With AM05, we obtain for Au₂Si (space group Fm3̄m) a density of states within about 0.2 eV of the Fermi level of 0.357 states/eV per atom and a mean Fermi velocity of 11.71 10⁵ m/s.